Computed values

Calculations on vacancy-mediated beryllium diffusion in copper [Fm-3m, no. 225] (replacing copper, with a copper-site vacancy as its partner) with DFT-r2SCAN (remark: this method missed its lab check on differences between solutes) yield a diffusion activation energy at the equilibrium vacancy concentration of 1.79 eV and a diffusion activation energy at constant vacancy concentration of 0.63 eV.
With CCSD(T)//ωB97X-D3(BJ), we obtain for the gas-phase dissociative ionization e⁻ + AgCl(PMe3) → AgCl⁺ + PMe3 + 2 e⁻ (remark: not checked against measurements) a 0 K thermochemical limit for the reaction of 11.85 eV.